Task: estimate the DFT-PBEsol result for the (11-20) surface plane of SiC (P6_3/mmc) (film thickness 4.3 Å) (remark: doubtful).
Answer: density of states within about 0.4 eV of the Fermi level 0.433 states/eV per atom

Q: What does DFT-PBEsol give for CrPAs (C2/m)?
A: The lattice constant a is 8.427 Å, the lattice constant b is 3.075 Å and the lattice constant c is 7.162 Å.

Task: estimate the DFT (r2SCAN) result for the (110) surface plane of monoclinic CoGe (C2/m) (film thickness 3.6 Å) (remark: doubtful: it includes the strain energy of another functional's geometry).
Answer: surface energy 1.57 J/m²

Q: What does DFT-PBE give for the (110) surface of MoSi2-type Ti2Pd (I4/mmm) (4.4 Å film)?
A: The density of states within about 0.2 eV of the Fermi level is 1.805 states/eV per atom.

Task: estimate the PW91 result for the (010) surface plane of Sn2GeSeTe2 (P2_1/m) (film thickness 4.3 Å).
Answer: ionization potential 4.60 eV

Task: estimate the SevenNet-0 (machine-learned potential) result for Ga2ScInO6 (P1).
Answer: bulk modulus 130 GPa

Q: What does DFT (r2SCAN) give for the (10-10) surface plane of NaHg2 (P6/mmm) (film thickness 17.9 Å)?
A: The work function is 3.81 eV.

Q: What does WC give for the (100) surface plane of Mn2Fe3 (C2/m) (film thickness 10.4 Å) (remark: doubtful)?
A: The density of states within about 0.2 eV of the Fermi level is 1.610 states/eV per atom.

Q: What does LDA (VWN) give for the (0001) surface plane of Au2Cu (P-3m1) (film thickness 13.2 Å) (remark: doubtful: it includes the strain energy of another functional's geometry)?
A: The surface energy is 0.97 J/m².

Q: What does DFT (LDA) give for ordered Sn0.75Ge0.25 (P3m1) (remark: doubtful: it includes the strain energy of another functional's geometry)?
A: The formation energy is 0.07 eV per atom.

Task: estimate the PET-OMat-S (machine-learned potential) result for ordered Zr0.5Ti0.5S (P4mm).
Answer: formation energy -1.37 eV per atom

Q: What does DFT-PBEsol give for Sn substituting for P in zinc-blende GaP (sublattice concentration 1/16)?
A: The lattice constant a is 5.476 Å, the mean distance from the doped site to its 4 nearest neighbours is 2.538 Å and the change in volume per atom is 2.308 %.

Task: estimate the DFT-PBE result for a neutral As-on-Tl antisite defect in Tl3AsSe3 (R3m) (pure-element reservoirs, 28-atom supercell) (remark: doubtful).
Answer: formation energy 1.81 eV

Task: estimate the SevenNet-0 (machine-learned potential) result for ScBN2 (C2/m).
Answer: formation energy -1.22 eV per atom

Task: estimate the PBE+D3(BJ) result for cuprostibite (Cu2Sb) (-1.5% biaxial strain in the (001) plane).
Answer: density of states within about 0.4 eV of the Fermi level 0.300 states/eV per atom

Task: estimate the hybrid DFT (HSE06) result for ordered BiSbTe2.75Se0.25 (Pm) (remark: doubtful: it includes the strain energy of another functional's geometry).
Answer: energy of mixing from BiSbTe3 and BiSbSe3 in the C2/m structure 7.798 meV/atom